{"compound": "clean Cu(100)", "system": "Br atom (bonded to 4 Cu of the surface) of reacted HBr (split into Br (on Cu) and H (on Cu)), at a coverage of 0.99/nm²", "method": "PBEsol ΔSCF on r2SCAN+rVV10 geometries", "remark": "other products may be lower", "core-level Br 3d5/2 binding energy (from the Fermi level, calibrated to one measured line) [eV]": 69.20}